Calculations on CSi [F$\bar{4}$3m, #216] (in shear on (110) along [001], other stresses relaxed) with r²SCAN yield a small-strain shear modulus of 263 GPa.